Calculated properties

We ran DFT-LDA on Na2Li2PtO4 [C2/m, No. 12] (remark: doubtful: it includes the strain energy of another functional's geometry) and found that its formation energy per atom is -1.61 eV/atom. We ran GGA-PBEsol on ordered Mg0.5Hg0.5Te [P3m1, No. 156] and found that its formation energy per atom is -0.47 eV/atom. When CaZnGa2Al [I-4m2, No. 119] is calculated with BEEF-vdW, the formation energy per atom is -0.34 eV/atom. When BeZnPb2Sb2As2 [P1, No. 1] is calculated with PET-MAD-S 1.6 (machine-learned potential), the formation energy per atom is -0.05 eV/atom. We ran r2SCAN meta-GGA on Pt3In [Cmmm, No. 65] and found that its formation energy per atom is -0.34 eV/atom. We ran r2SCAN meta-GGA on BaSrAuP [F-43m, No. 216] and found that its formation energy per atom is -1.03 eV/atom. We ran PET-OMAD-S (machine-learned potential) on AuInSe2 [R-3m, No. 166] and found that its formation energy per atom is -0.24 eV/atom. We ran PET-OMat-S (machine-learned potential) on Hf2Cu2Si2AsP [P4mm] and found that its formation energy per atom is -0.58 eV/atom. When RhAuCuZn [Pmmm, No. 47] is calculated with GGA-PBEsol, the formation energy per atom is -0.18 eV/atom. When ordered BeZnS0.5Te1.5 [Pmm2, No. 25] is calculated with GGA-PBEsol, the formation energy per atom is -0.45 eV/atom. When ordered Mg0.25Hg0.5Zn0.25Se [R3m, No. 160] is calculated with GGA-PBEsol, the formation energy per atom is -0.55 eV/atom. We ran MACE-MPA-0 (machine-learned potential) on Zn5Cu4 [I4/mmm, No. 139] and found that its formation energy per atom is -0.07 eV/atom. We ran r²SCAN+D3(BJ)-ATM+SOC on WTiSi2 [Imm2, No. 44] and found that its formation energy per atom is -0.29 eV/atom. When Sr2CdH6 [Fm-3m, No. 225] is calculated with PET-OMAD-S (machine-learned potential), the formation energy per atom is -0.30 eV/atom. When HgMg3S3Se [R3m] is calculated with PBEsol+D3(BJ), the formation energy per atom is -1.10 eV/atom. We ran optB88-vdW on VMoSe3Te [P3m1, No. 156] (remark: doubtful: it includes the strain energy of another functional's geometry) and found that its formation energy per atom is -0.57 eV/atom. We ran DFT-LDA on HfZrPtSe6 [P3m1, No. 156] and found that its formation energy per atom is -1.03 eV/atom. When LiZnAs [P4/nmm, No. 129] is calculated with PET-MAD-S 1.6 (machine-learned potential), the formation energy per atom is -0.56 eV/atom. We ran mBEEF on TaAlW6 [P4/mmm] and found that its formation energy per atom is 0.04 eV/atom. When SbSeBr [P2_1/m, No. 11] is calculated with rVV10, the formation energy per atom is -0.56 eV/atom. We ran PET-OMat-S (machine-learned potential) on SrZrPt2 [P4/mmm, No. 123] and found that its formation energy per atom is -0.92 eV/atom. When TaZr2W2Mo [Amm2] is calculated with HSE06 hybrid DFT, the formation energy per atom is 0.14 eV/atom. When ordered In0.75Al0.25Sb0.25As0.75 [R3m, No. 160] is calculated with HSE06 hybrid DFT, the formation energy per atom is -0.36 eV/atom. We ran HSE06 hybrid DFT on K2LiIrH6 [P-3m1] and found that its formation energy per atom is -0.53 eV/atom.